First-principles data

We ran PET-OMAD-S (machine-learned potential) on CaPbMo2O8 in I-4 and found that its compression modulus is 73 GPa.

We ran DFT-HSE06 on ordered Mg2PtIn0.5Al0.5 in P-6m2 and found that its compression modulus is 93 GPa.

When Al2LaInSi in I4mm is calculated with PET-OMat-S (machine-learned potential) (remark: doubtful: it relaxed to a cell whose proportions differ from the given one's by over 8%), the compression modulus is 64 GPa.

We ran PET-MAD-S 1.6 (machine-learned potential) on Na2LiOCl in P4/mmm and found that its compression modulus is 43 GPa.

When V3Pd2 in I4/mmm is calculated with PET-OMat-S (machine-learned potential), the compression modulus is 171 GPa.

We ran DFT-PBEsol on Ni3PdIn8 in Pm-3m and found that its compression modulus is 93 GPa.

We ran AM05 on MgNi2Al in P4/mmm and found that its compression modulus is 122 GPa.

When ordered Hg0.75Zn0.25S0.25Te0.75 in R3m is calculated with DFT (LDA), the compression modulus is 51 GPa.